First-principles data

transition-state theory on RPBE//r2SCAN+rVV10 predicts that the reaction SiH4(g) + H* → SiH3* + H2(g) (exchange with a surface group; the molecule's Si atom gives one of its own H atoms to the leaving group, and takes the surface's) at a surface Si atom that is rebonded to a step on H-covered Si(001)-2×1 with rebonded SB steps (4.73 nm² cell) (remark: not checked against measurements) has a decadic logarithm of the rate per available site in 1/s, from the gas phase over the barrier, at 1 Torr and 400 °C of -13.0, a decadic logarithm of the rate per available site in 1/s, from the gas phase over the barrier, at 1 Torr and 600 °C of -8.8, a decadic logarithm of the rate per available site in 1/s, from the gas phase over the barrier, at 1 Torr and 800 °C of -6.1 and a decadic logarithm of the rate per available site in 1/s, from the gas phase over the barrier, at 1 Torr and 1000 °C of -4.2.
transition-state theory on r2SCAN+rVV10 predicts that the etch step (*O)2Si(OH)2 + H2O(g) → (*O)Si(OH)3 + *OH (H2O breaking the Si-O back bond) on a-SiO2 surface, OH coverage 4.1 nm⁻² (initial Si site coordination: 4 O at 1.60/1.63/1.64/1.64 Å, A_cell = 1.45 nm²) (remark: this method missed its lab check on barriers; a higher saddle may lie on the way; one patch of a glass that a learned potential made; one site of one small amorphous model; the surface is metastable, as it has a lower form) has a log10 of the rate in s⁻¹ at which a free site reacts over the barrier with the gas at 1 Torr, 25 °C of -9.3, a log10 of the rate in s⁻¹ at which a free site reacts over the barrier with the gas at 1 Torr, 250 °C of -4.5, a log10 of the rate in s⁻¹ at which a free site reacts over the barrier with the gas at 1 Torr, 600 °C of -1.9, a log10(k/s⁻¹) from the adsorbed state at 25 °C of -8.7, a log10(k/s⁻¹) from the adsorbed state at 250 °C of 0.1 and a log10(k/s⁻¹) from the adsorbed state at 600 °C of 4.8.